Crystal  System  Theory  Remark  Result
Al(C₂H₅)I₂* on Al/Cu-terminated η2-CuAl(001), Miller indices in the b < c < a setting  -  rev-vdW-DF2  this method missed its lab check on binding energies  harmonic Gibbs free energy of adsorption at 10 Pa and 200 °C -0.92 eV; harmonic Gibbs free energy of adsorption at 10 Pa and 300 °C -0.64 eV; harmonic Gibbs free energy of adsorption at 10 Pa and 400 °C -0.36 eV
gaseous In(hfac)  name: (hexafluoroacetylacetonato)indium  binary-encounter-Bethe (BEB) theory on G0W0 levels//ωB97X-D3(BJ)  not checked against measurements  total cross section for ionization by electron impact at 10 eV 0.0464 Å²; total cross section for ionization by electron impact at 12 eV 0.641 Å²; total cross section for ionization by electron impact at 15 eV 1.76 Å²; total cross section for ionization by electron impact at 20 eV 4.92 Å²; total cross section for ionization by electron impact at 30 eV 11.4 Å²; total cross section for ionization by electron impact at 50 eV 18.5 Å²